r2SCAN + SOC run on Rb5SiO4(OH) (space group C2/m, #12), n-type conduction finished: Seebeck coefficient at 900 K (doping 1e+18 per cm³) = -538 μV/K, Seebeck coefficient at 900 K (doping 1e+19 per cm³) = -341 μV/K, Seebeck coefficient at 900 K (doping 1e+20 per cm³) = -157 μV/K
HSE06 + SOC run on CuCd2InS4 (space group I-42m, #121), n-type conduction finished: Seebeck coefficient at 900 K (doping 1e+18 per cm³) = -408 μV/K, Seebeck coefficient at 900 K (doping 1e+19 per cm³) = -219 μV/K, Seebeck coefficient at 900 K (doping 1e+20 per cm³) = -80 μV/K
HSE06 + SOC run on Nb3TeCl7 (space group P-3m1, #164), valence-band holes (remark: The holes are so heavy that they may hop rather than move in bands, which the calculation assumes) finished: Seebeck coefficient at 900 K (doping 1e+18 per cm³) = 729 μV/K, Seebeck coefficient at 900 K (doping 1e+19 per cm³) = 572 μV/K, Seebeck coefficient at 900 K (doping 1e+20 per cm³) = 374 μV/K, Seebeck coefficient at 900 K (doping 1e+21 per cm³) = 173 μV/K
HSE06 + SOC run on ThOs4As12 (space group Im-3), electrons finished: Seebeck coefficient at 900 K (doping 1e+18 per cm³) = 132 μV/K, Seebeck coefficient at 900 K (doping 1e+19 per cm³) = -368 μV/K, Seebeck coefficient at 900 K (doping 1e+20 per cm³) = -373 μV/K, Seebeck coefficient at 900 K (doping 1e+21 per cm³) = -185 μV/K
HSE06 + SOC run on BeZnSn2As4 (space group I-4), electrons finished: Seebeck coefficient at 900 K (doping 1e+18 per cm³) = -574 μV/K, Seebeck coefficient at 900 K (doping 1e+19 per cm³) = -383 μV/K, Seebeck coefficient at 900 K (doping 1e+20 per cm³) = -221 μV/K, Seebeck coefficient at 900 K (doping 1e+21 per cm³) = -122 μV/K
r2SCAN + SOC run on hexagonal cuprous phosphide, valence-band holes (remark: The undoped crystal's own electrons and holes change the coefficient by 10 μV/K or more up to 10²¹ per cm³ at 300 K, up to 10²¹ at 600 K and up to 10²¹ at 900 K, and the second set's often at heavier doping and lower temperature too. Those values hang on the overlap, and on giving electrons and holes the same relaxation time. r2SCAN can close a real gap) finished: Seebeck coefficient at 900 K (doping 1e+18 per cm³) = 33 μV/K, Seebeck coefficient at 900 K (doping 1e+19 per cm³) = 33 μV/K, Seebeck coefficient at 900 K (doping 1e+20 per cm³) = 37 μV/K, Seebeck coefficient at 900 K (doping 1e+21 per cm³) = 49 μV/K
r2SCAN + SOC run on calcium orthogermanate (space group Fddd, #70), n-type conduction finished: Seebeck coefficient at 900 K (doping 1e+18 per cm³) = -531 μV/K, Seebeck coefficient at 900 K (doping 1e+19 per cm³) = -334 μV/K, Seebeck coefficient at 900 K (doping 1e+20 per cm³) = -153 μV/K
HSE06 + SOC run on Rb2Sr(SeO4)2 (space group R-3m, #166), valence-band holes (remark: The holes are so heavy that they may hop rather than move in bands, which the calculation assumes) finished: Seebeck coefficient at 900 K (doping 1e+18 per cm³) = 912 μV/K, Seebeck coefficient at 900 K (doping 1e+19 per cm³) = 713 μV/K, Seebeck coefficient at 900 K (doping 1e+20 per cm³) = 515 μV/K, Seebeck coefficient at 900 K (doping 1e+21 per cm³) = 317 μV/K